Relaxed structures from a DFT study of Ru substituting for Al at the coincidence interface of Al3Sc(111) with Ti-terminated TiN(111)

They can include metastable forms and reference structures, such as a clean host or a free molecule. Learned potentials proposed many of the starting structures, and made any amorphous part.

A periodic cell (Al53N36RuSc18Ti48), relaxed in r2SCAN with the first 36 atoms held:
156
Lattice="8.6688 5.0049 0 -8.6688 5.0049 0 0 0 23.9776" pbc="T T T"
N -1.446 0.846 19.349
N 1.444 0.838 19.344
N -2.883 3.336 19.349
N -0.008 3.336 19.349
N 2.896 3.336 19.349
N 5.771 3.336 19.349
N -1.446 5.843 19.344
N 4.334 5.843 19.344
N -4.335 5.851 19.349
N 1.444 5.851 19.349
N 0.007 8.341 19.349
N 2.882 8.341 19.349
Ti 0.006 0.008 20.512
Ti 1.444 2.498 20.512
Ti -5.787 5.013 20.512
Ti -2.884 5.012 20.512
Ti -0.008 5.012 20.512
Ti 2.896 5.012 20.512
Ti 5.772 5.012 20.512
Ti -1.446 7.503 20.512
Ti 4.334 7.503 20.512
Ti -1.446 2.506 20.576
Ti 4.334 2.506 20.576
Ti 1.444 7.511 20.576
Al 0.046 1.645 22.808
Al 2.842 1.645 22.808
Al -7.225 4.228 22.808
Al -1.446 4.228 22.808
Al 4.334 4.228 22.808
Al -2.844 6.65 22.808
Al -0.047 6.65 22.808
Al 5.732 6.65 22.808
Al 2.936 6.65 22.808
Sc -4.335 4.174 23
Sc 1.444 4.174 23
Sc 7.223 4.174 23
Al 0.014 0.011 1.308
Sc -1.444 2.51 1.294
Al 1.445 2.478 1.302
Sc 4.335 2.506 1.287
Al -5.799 5.017 1.303
Al -2.875 5.019 1.307
Al -0.02 5.019 1.305
Al 2.911 5.021 1.302
Al 5.763 5.022 1.304
Al -1.445 7.489 1.306
Sc 1.442 7.507 1.293
Al 4.336 7.494 1.308
Al -1.444 0.839 3.677
Sc 1.44 0.831 3.663
Al -5.78 3.34 3.678
Al -2.881 3.345 3.688
Al -0.01 3.336 3.695
Al 2.898 3.335 3.678
Al 5.778 3.338 3.68
Al -4.333 5.846 3.679
Sc -1.442 5.84 3.681
Al 1.443 5.853 3.694
Sc 4.338 5.85 3.662
Al -0.001 8.336 3.686
Al -2.874 1.692 6.037
Al -0.007 1.669 6.043
Al 2.886 1.681 6.046
Sc 1.462 4.165 6.024
Al 4.324 4.174 6.046
Al -2.905 6.687 6.038
Al 2.888 6.684 6.044
Al 1.436 9.157 6.034
Sc -4.33 4.187 6.054
Sc 7.216 4.165 6.057
Al -1.39 4.218 6.165
Al -0.011 6.606 6.169
Al -4.334 2.538 8.409
Sc -1.469 2.469 8.436
Sc 4.32 2.518 8.419
Al 1.371 2.645 8.438
Al -5.741 5.009 8.406
Al -2.803 5.014 8.389
Al 2.734 5.007 8.436
Al 5.796 4.979 8.406
Al 8.646 4.995 8.408
Al -1.405 7.437 8.391
Sc 1.465 7.555 8.435
Ru -0.005 5.01 8.469
Sc -7.212 5.84 10.668
Sc -1.424 5.832 10.682
Sc 4.343 5.835 10.668
Al 0.046 3.396 10.8
Al 1.421 5.777 10.8
Al -5.731 3.359 10.872
Al -2.947 3.36 10.877
Al 2.869 3.353 10.862
Al -4.325 5.796 10.856
Al 7.233 5.795 10.874
Al -2.843 8.362 10.856
Al -0.046 8.386 10.877
Ti -1.442 2.511 13.089
Ti 4.336 2.506 13.103
Ti 2.879 5.006 13.15
Ti 1.443 7.508 13.087
Ti -0.006 0.004 13.171
Ti -4.337 2.512 13.171
Ti 1.443 2.518 13.151
Ti -5.774 5.006 13.16
Ti -2.895 5.007 13.171
Ti 0.005 5.006 13.175
Ti 5.785 5.006 13.161
Ti -1.445 7.517 13.172
N -2.881 1.677 14.325
N -0.006 1.68 14.324
N 2.894 1.679 14.324
N -4.335 4.175 14.331
N -1.446 4.166 14.329
N 1.445 4.175 14.328
N 4.331 4.169 14.323
N 7.224 4.175 14.331
N -2.898 6.682 14.333
N 0.007 6.683 14.329
N 2.88 6.679 14.324
N 1.445 9.17 14.324
Ti -1.445 0.838 15.558
Ti 1.445 0.84 15.554
Ti -5.779 3.341 15.558
Ti -2.891 3.34 15.56
Ti 0.002 3.34 15.558
Ti 2.886 3.343 15.555
Ti 5.782 3.343 15.56
Ti -4.335 5.84 15.56
Ti -1.445 5.843 15.563
Ti 1.446 5.842 15.557
Ti 4.333 5.841 15.554
Ti -0.001 8.346 15.56
N 0 0.005 16.837
N -4.336 2.506 16.837
N -1.445 2.507 16.838
N 1.445 2.506 16.837
N 4.333 2.507 16.838
N -5.781 5.009 16.837
N -2.891 5.009 16.839
N 0 5.009 16.838
N 2.889 5.009 16.837
N 5.778 5.01 16.837
N -1.446 7.512 16.839
N 1.444 7.511 16.839
Ti -2.893 1.671 18.115
Ti 0.001 1.672 18.115
Ti 2.886 1.672 18.116
Ti -7.225 4.177 18.116
Ti -4.335 4.175 18.119
Ti -1.446 4.177 18.117
Ti 1.444 4.175 18.117
Ti 4.333 4.178 18.116
Ti 7.223 4.175 18.119
Ti -2.889 6.677 18.116
Ti -0.003 6.677 18.117
Ti 2.891 6.676 18.115

A periodic cell (Al53N36RuSc18Ti48), relaxed in r2SCAN with the first 36 atoms held:
156
Lattice="8.6688 5.0049 0 -8.6688 5.0049 0 0 0 23.9776" pbc="T T T"
N -1.446 0.846 19.349
N 1.444 0.838 19.344
N -2.883 3.336 19.349
N -0.008 3.336 19.349
N 2.896 3.336 19.349
N 5.771 3.336 19.349
N -1.446 5.843 19.344
N 4.334 5.843 19.344
N -4.335 5.851 19.349
N 1.444 5.851 19.349
N 0.007 8.341 19.349
N 2.882 8.341 19.349
Ti 0.006 0.008 20.512
Ti 1.444 2.498 20.512
Ti -5.787 5.013 20.512
Ti -2.884 5.012 20.512
Ti -0.008 5.012 20.512
Ti 2.896 5.012 20.512
Ti 5.772 5.012 20.512
Ti -1.446 7.503 20.512
Ti 4.334 7.503 20.512
Ti -1.446 2.506 20.576
Ti 4.334 2.506 20.576
Ti 1.444 7.511 20.576
Al 0.046 1.645 22.808
Al 2.842 1.645 22.808
Al -7.225 4.228 22.808
Al -1.446 4.228 22.808
Al 4.334 4.228 22.808
Al -2.844 6.65 22.808
Al -0.047 6.65 22.808
Al 5.732 6.65 22.808
Al 2.936 6.65 22.808
Sc -4.335 4.174 23
Sc 1.444 4.174 23
Sc 7.223 4.174 23
Al 0.02 0.016 1.301
Sc -1.444 2.506 1.287
Al 1.447 2.484 1.302
Sc 4.338 2.507 1.285
Al -5.795 5.021 1.303
Al -2.871 5.02 1.302
Al -0.015 5.019 1.303
Al 2.909 5.02 1.3
Al 5.764 5.02 1.301
Al -1.443 7.488 1.301
Sc 1.448 7.512 1.284
Al 4.336 7.489 1.3
Al -1.443 0.844 3.676
Sc 1.447 0.843 3.664
Al -5.783 3.341 3.675
Al -2.886 3.341 3.677
Al -0.002 3.34 3.679
Al 2.897 3.341 3.676
Al 5.776 3.338 3.675
Sc -1.441 5.843 3.664
Sc 4.336 5.845 3.657
Al -4.334 5.853 3.677
Al 1.447 5.85 3.676
Al 0.007 8.343 3.677
Al -2.885 1.678 6.033
Al 0.005 1.675 6.05
Al 2.894 1.687 6.042
Al -1.444 4.18 6.049
Al 4.336 4.169 6.035
Al -2.9 6.684 6.036
Al 0.011 6.677 6.043
Al 2.884 6.685 6.037
Al 1.444 9.172 6.037
Sc -4.341 4.185 6.055
Sc 1.447 4.179 6.054
Sc -1.442 9.175 6.056
Al -4.338 2.545 8.421
Sc -1.463 2.5 8.402
Sc 4.331 2.522 8.427
Al -5.778 5.024 8.41
Al -2.921 5.007 8.409
Al 2.884 5.01 8.4
Al 5.805 4.996 8.419
Al -1.435 7.516 8.412
Sc 1.45 7.51 8.428
Al -0.019 9.995 8.409
Al 1.409 2.587 8.499
Al 0.043 4.947 8.495
Sc 1.43 0.868 10.698
Sc -1.429 5.823 10.698
Sc 4.326 5.842 10.688
Ru -0.034 3.331 10.772
Al 1.409 5.675 10.85
Al -1.409 0.881 10.865
Al -5.72 3.383 10.864
Al -2.837 3.357 10.865
Al 2.72 3.4 10.852
Al 5.841 3.377 10.865
Al -4.327 5.784 10.867
Al -0.051 8.389 10.867
Ti -1.438 2.512 13.111
Ti 4.324 2.518 13.071
Ti 1.449 7.5 13.071
Ti -4.331 2.52 13.166
Ti 1.438 2.517 13.174
Ti -5.779 5.013 13.173
Ti -2.905 5.011 13.17
Ti 0.005 5 13.171
Ti 2.889 5.01 13.171
Ti 5.791 5.007 13.166
Ti -1.442 7.512 13.174
Ti -0.008 10.002 13.171
N -2.886 1.676 14.329
N -0.006 1.672 14.324
N 2.894 1.679 14.327
N -4.337 4.178 14.336
N -1.449 4.173 14.323
N 1.446 4.177 14.326
N 4.335 4.17 14.326
N 7.224 4.173 14.336
N -2.903 6.684 14.327
N 0.007 6.679 14.327
N 2.884 6.682 14.327
N 1.443 9.167 14.328
Ti -1.443 0.836 15.564
Ti 1.438 0.838 15.565
Ti -5.779 3.34 15.558
Ti -2.892 3.344 15.565
Ti 0.002 3.342 15.555
Ti 2.885 3.344 15.563
Ti 5.778 3.342 15.557
Ti -4.339 5.846 15.557
Ti -1.448 5.837 15.565
Ti 1.445 5.839 15.562
Ti 4.339 5.846 15.555
Ti -0.001 8.34 15.558
N -0.001 0.002 16.84
N -4.337 2.506 16.841
N -1.447 2.506 16.84
N 1.445 2.506 16.841
N 4.334 2.507 16.84
N -5.78 5.009 16.838
N -2.892 5.01 16.84
N -0.001 5.011 16.841
N 2.889 5.01 16.839
N 5.777 5.008 16.841
N -1.446 7.512 16.838
N 1.444 7.512 16.84
Ti -2.894 1.671 18.117
Ti 0.001 1.673 18.117
Ti 2.888 1.671 18.118
Ti -7.225 4.178 18.115
Ti -4.334 4.176 18.116
Ti -1.445 4.177 18.117
Ti 1.442 4.175 18.119
Ti 4.332 4.177 18.115
Ti 7.223 4.176 18.117
Ti -2.888 6.676 18.114
Ti -0.003 6.678 18.118
Ti 2.89 6.676 18.114

A slab (Al53N36RuSc18Ti48, net moment 7.5 μB), relaxed in r2SCAN with the first 36 atoms held:
156
Lattice="8.6688 5.0049 0 -8.6688 5.0049 0 0 0 34.71" pbc="T T F"
N -1.446 0.846 12.681
N 1.444 0.838 12.676
N -2.883 3.336 12.681
N -0.008 3.336 12.681
N 2.896 3.336 12.681
N 5.771 3.336 12.681
N -1.446 5.843 12.676
N 4.333 5.843 12.676
N -4.336 5.851 12.681
N 1.444 5.851 12.681
N 0.006 8.341 12.681
N 2.881 8.341 12.681
Ti 0.006 0.007 13.844
Ti 1.444 2.498 13.844
Ti -5.787 5.012 13.844
Ti -2.884 5.012 13.844
Ti -0.008 5.012 13.844
Ti 2.895 5.012 13.844
Ti 5.772 5.012 13.844
Ti -1.446 7.503 13.844
Ti 4.333 7.503 13.844
Ti -1.446 2.506 13.908
Ti 4.334 2.506 13.908
Ti 1.444 7.511 13.908
Al 0.046 1.645 16.14
Al 2.842 1.645 16.14
Al -7.225 4.228 16.14
Al -1.446 4.228 16.14
Al 4.334 4.228 16.14
Al -2.844 6.65 16.14
Al -0.048 6.65 16.14
Al 5.732 6.65 16.14
Al 2.935 6.65 16.14
Sc -4.336 4.174 16.332
Sc 1.444 4.174 16.332
Sc 7.223 4.174 16.332
Ti 0 0.002 6.499
Ti -4.335 2.505 6.499
Ti -1.445 2.505 6.501
Ti 1.445 2.505 6.499
Ti 4.334 2.505 6.501
Ti -5.78 5.007 6.499
Ti -2.89 5.007 6.499
Ti 0 5.007 6.499
Ti 2.889 5.007 6.499
Ti 5.779 5.007 6.499
Ti -1.445 7.51 6.499
Ti 1.444 7.51 6.501
N -2.89 1.672 7.663
N -0.001 1.672 7.663
N 2.889 1.672 7.662
N -7.225 4.174 7.662
N -4.335 4.174 7.662
N -1.445 4.174 7.662
N 1.444 4.174 7.662
N 4.334 4.174 7.662
N 7.223 4.174 7.662
N -2.89 6.676 7.663
N -0.001 6.677 7.662
N 2.889 6.677 7.663
Ti -1.446 0.837 8.893
Ti 1.444 0.837 8.891
Ti -5.78 3.34 8.893
Ti -2.891 3.34 8.893
Ti 0 3.34 8.893
Ti 2.889 3.34 8.893
Ti 5.779 3.34 8.893
Ti -4.335 5.842 8.893
Ti -1.445 5.842 8.891
Ti 1.444 5.842 8.893
Ti 4.334 5.842 8.891
Ti -0.001 8.345 8.893
N -0.002 0.003 10.173
N -4.335 2.507 10.173
N -1.446 2.506 10.175
N 1.444 2.507 10.173
N 4.334 2.506 10.175
N -5.779 5.008 10.173
N -2.891 5.008 10.173
N 0 5.008 10.173
N 2.888 5.008 10.173
N 5.779 5.008 10.173
N -1.446 7.512 10.173
N 1.444 7.511 10.175
Ti -2.892 1.671 11.451
Ti 0 1.672 11.452
Ti 2.887 1.671 11.451
Ti -7.225 4.176 11.451
Ti -4.336 4.174 11.453
Ti -1.446 4.176 11.452
Ti 1.444 4.175 11.452
Ti 4.333 4.176 11.451
Ti 7.223 4.175 11.453
Ti -2.889 6.676 11.451
Ti -0.002 6.676 11.452
Ti 2.89 6.676 11.451
Al 0.015 0.013 18.611
Sc -1.445 2.511 18.596
Al 1.444 2.478 18.606
Sc 4.334 2.507 18.588
Al -5.799 5.018 18.608
Al -2.873 5.021 18.608
Al -0.019 5.02 18.61
Al 2.911 5.023 18.606
Al 5.763 5.022 18.609
Al -1.446 7.487 18.607
Sc 1.441 7.508 18.595
Al 4.334 7.492 18.609
Al -1.444 0.842 20.976
Sc 1.439 0.83 20.964
Al -5.781 3.34 20.976
Al -2.883 3.349 20.984
Al -0.011 3.34 20.996
Al 2.893 3.339 20.976
Al 5.777 3.342 20.977
Al -4.336 5.848 20.977
Sc -1.446 5.844 20.969
Al 1.44 5.854 20.996
Sc 4.339 5.853 20.963
Al -0.003 8.336 20.983
Al -2.874 1.694 23.338
Al 0 1.665 23.34
Al 2.883 1.674 23.337
Sc -4.33 4.186 23.338
Sc 1.457 4.168 23.331
Al 4.332 4.182 23.337
Sc 7.219 4.169 23.338
Al -2.898 6.683 23.327
Al 2.897 6.682 23.34
Al 1.434 9.158 23.336
Al -1.402 4.224 23.442
Al -0.02 6.615 23.445
Al -4.326 2.545 25.726
Sc -1.448 2.491 25.702
Sc 4.329 2.513 25.65
Al 1.397 2.627 25.735
Al -5.733 5.005 25.716
Al -2.812 5.017 25.703
Ru -0.03 5.03 25.724
Al 2.76 4.994 25.738
Al 5.806 4.976 25.716
Al -1.41 7.448 25.706
Sc 1.461 7.527 25.702
Al -0.028 9.99 25.727
Sc 1.459 0.842 27.99
Sc -1.417 5.827 28.03
Sc 4.336 5.83 27.99
Al 2.906 3.332 28.142
Al 0.051 3.395 28.054
Al -4.328 5.816 28.124
Al 1.425 5.777 28.058
Al -2.862 8.356 28.118
Al -2.94 3.328 28.215
Al -5.749 3.35 28.175
Al 7.233 5.811 28.173
Al -0.013 8.397 28.211

A slab (Al53N36RuSc18Ti48, net moment 7.5 μB), relaxed in r2SCAN with the first 36 atoms held:
156
Lattice="8.6688 5.0049 0 -8.6688 5.0049 0 0 0 34.71" pbc="T T F"
N -1.446 0.846 12.681
N 1.444 0.838 12.676
N -2.883 3.336 12.681
N -0.008 3.336 12.681
N 2.896 3.336 12.681
N 5.771 3.336 12.681
N -1.446 5.843 12.676
N 4.333 5.843 12.676
N -4.336 5.851 12.681
N 1.444 5.851 12.681
N 0.006 8.341 12.681
N 2.881 8.341 12.681
Ti 0.006 0.007 13.844
Ti 1.444 2.498 13.844
Ti -5.787 5.012 13.844
Ti -2.884 5.012 13.844
Ti -0.008 5.012 13.844
Ti 2.895 5.012 13.844
Ti 5.772 5.012 13.844
Ti -1.446 7.503 13.844
Ti 4.333 7.503 13.844
Ti -1.446 2.506 13.908
Ti 4.334 2.506 13.908
Ti 1.444 7.511 13.908
Al 0.046 1.645 16.14
Al 2.842 1.645 16.14
Al -7.225 4.228 16.14
Al -1.446 4.228 16.14
Al 4.334 4.228 16.14
Al -2.844 6.65 16.14
Al -0.048 6.65 16.14
Al 5.732 6.65 16.14
Al 2.935 6.65 16.14
Sc -4.336 4.174 16.332
Sc 1.444 4.174 16.332
Sc 7.223 4.174 16.332
Ti 0 0.002 6.499
Ti -4.335 2.505 6.498
Ti -1.445 2.505 6.5
Ti 1.445 2.505 6.498
Ti 4.334 2.505 6.5
Ti -5.779 5.007 6.499
Ti -2.89 5.007 6.499
Ti 0 5.007 6.498
Ti 2.889 5.007 6.499
Ti 5.779 5.007 6.499
Ti -1.445 7.51 6.498
Ti 1.444 7.51 6.5
N -2.89 1.672 7.662
N -0.001 1.672 7.662
N 2.889 1.672 7.662
N -7.225 4.174 7.662
N -4.335 4.174 7.662
N -1.445 4.174 7.662
N 1.444 4.174 7.662
N 4.334 4.174 7.662
N 7.223 4.174 7.662
N -2.89 6.677 7.662
N 0 6.676 7.662
N 2.889 6.676 7.662
Ti -1.446 0.837 8.893
Ti 1.444 0.837 8.89
Ti -5.78 3.34 8.893
Ti -2.891 3.34 8.893
Ti -0.001 3.34 8.893
Ti 2.889 3.34 8.893
Ti 5.779 3.34 8.893
Ti -4.335 5.842 8.893
Ti -1.446 5.842 8.89
Ti 1.444 5.842 8.893
Ti 4.334 5.842 8.89
Ti -0.001 8.345 8.893
N -0.002 0.003 10.173
N -4.335 2.507 10.173
N -1.446 2.506 10.175
N 1.444 2.507 10.173
N 4.334 2.506 10.175
N -5.779 5.008 10.173
N -2.891 5.008 10.173
N 0 5.008 10.173
N 2.888 5.008 10.173
N 5.779 5.008 10.173
N -1.446 7.512 10.173
N 1.444 7.511 10.175
Ti -2.892 1.671 11.452
Ti 0 1.671 11.452
Ti 2.887 1.671 11.452
Ti -7.225 4.176 11.452
Ti -4.336 4.175 11.453
Ti -1.446 4.176 11.451
Ti 1.444 4.175 11.453
Ti 4.333 4.176 11.452
Ti 7.223 4.175 11.453
Ti -2.889 6.676 11.451
Ti -0.002 6.676 11.452
Ti 2.89 6.676 11.451
Al 0.014 0.017 18.61
Sc -1.448 2.507 18.592
Al 1.442 2.484 18.607
Sc 4.334 2.506 18.597
Al -5.799 5.021 18.609
Al -2.874 5.021 18.609
Al -0.019 5.021 18.608
Al 2.905 5.022 18.608
Al 5.76 5.021 18.609
Al -1.447 7.489 18.607
Sc 1.443 7.514 18.591
Al 4.331 7.49 18.61
Al -1.448 0.846 20.985
Sc 1.441 0.843 20.967
Al -5.785 3.342 20.985
Al -2.891 3.342 20.983
Al -0.007 3.341 20.977
Al 2.891 3.342 20.981
Al 5.776 3.344 20.984
Al -4.337 5.847 20.984
Sc -1.447 5.845 20.961
Sc 4.33 5.845 20.967
Al 1.444 5.852 20.977
Al -0.001 8.348 20.983
Al -2.889 1.677 23.35
Al 2.877 1.67 23.347
Al -1.452 4.173 23.343
Sc 1.437 4.182 23.333
Al 4.332 4.192 23.348
Al -2.889 6.679 23.338
Al -0.001 6.688 23.344
Al -0.001 1.679 23.351
Al -7.226 4.174 23.352
Sc -4.341 4.172 23.357
Sc 7.226 4.187 23.357
Al 2.886 6.678 23.35
Sc -1.442 2.522 25.703
Sc 4.337 2.508 25.687
Al -5.755 4.973 25.745
Al -2.914 4.98 25.747
Al 0.005 5.008 25.697
Al 5.825 5.01 25.744
Sc 1.436 7.506 25.704
Al -1.43 7.554 25.747
Al -0.006 0.011 25.756
Al -4.342 2.516 25.756
Al 1.476 2.553 25.763
Al 2.869 4.961 25.764
Ru 2.975 3.29 27.817
Sc -1.401 5.82 28.021
Sc 1.484 0.861 28.078
Al 5.756 3.323 28.138
Al 0.184 3.366 28.088
Al 1.515 5.676 28.088
Sc 4.336 5.801 28.076
Al -4.327 5.879 28.139
Al -1.418 0.824 28.202
Al -5.751 3.328 28.201
Al -2.928 3.372 28.203
Al -0.046 8.366 28.199
